Simulation summary

vdW-DF-C09 predicts that Pt3CuNiAl3 (I4mm) (remark: doubtful: it includes the strain energy of another functional's geometry) has an E_mix (ref. Pt3Cu2Al3 and Pt3Ni2Al3, both P4mm) of 1.856 meV atom⁻¹.